According to LAK on r2SCAN geometries, an O atom (bonded to 3 Ga; 2.83 Å from the defect) at an O vacancy holding two H (charge +2; as one H on metal and a hydroxyl; the missing O was bonded to 2 Ga and 1 Zn; nearest metals Ga at 1.7 Å, Zn at 2.0 Å, Ga at 2.5 Å, Zn at 2.9 Å and Ga at 3.1 Å) in amorphous Ga-Zn oxide (Ga:Zn = 2:1) (remark: such values missed their lab check; a learned potential made the glass; includes a lasting rearrangement of the glass) has a nuclear quadrupole coupling constant C_Q of ¹⁷O of 4.83 MHz.

At the HSE06 on r2SCAN geometries level, an O atom (bonded to 2 In and 2 Zn; 3.89 Å from the defect) at an O vacancy (charge +2; the missing O was bonded to 4 In; nearest metals In at 2.4 Å, In at 2.4 Å, In at 2.7 Å, In at 2.9 Å and Zn at 3.6 Å) in amorphous In-Zn oxide (In:Zn = 2:1) (remark: such values missed their lab check; a learned potential made the glass) shows a nuclear quadrupole coupling constant C_Q of ¹⁷O of -2.46 MHz.

According to LAK on r2SCAN geometries, an O atom (bonded to 1 In and 2 Ga; 3.44 Å from the defect) at interstitial H (charge -1; as a hydroxyl; nearest metals Ga at 2.5 Å, Ga at 2.7 Å, In at 2.7 Å, In at 2.7 Å and Zn at 2.8 Å) in amorphous In-Ga-Zn oxide (In:Ga:Zn = 1:4:1) (remark: such values missed their lab check; a learned potential made the glass; metals trap two of the electrons, and in HSE06 such forms are almost never as stable as charge +1; includes a lasting rearrangement of the glass) has a nuclear quadrupole coupling constant C_Q of ¹⁷O of 4.06 MHz.

According to r2SCAN with semicore states, an O atom (bonded to 2 In and 2 Ga at 1.94 to 2.27 Å) in a-InGaZnO (In:Ga:Zn = 3:2:1) (defect-free, melt-quenched sample 4) (remark: such values missed their lab check; a learned potential made the glass) has a nuclear quadrupole coupling constant C_Q of ¹⁷O of 1.86 MHz.